When Au3Sn3Bi (R-3) is calculated with r2SCAN meta-GGA, the average volume per atom is 26.4 Å³/atom.